1. ZrN(100) slab, initially bare, with Br surface coverage of 2.4 atoms per square nanometre, A = 0.84 nm² per surface cell: r2SCAN+rVV10 (remark: from a provisional projection) baseline mean ICOHP per surviving Zr–N back bond, prior to modification, surface Zr that goes on to bond 1 added Br -3.69 eV, avg. ICOHP (Zr–N back bonds, intact), after modification, surface Zr bound to 1 added Br -3.29 eV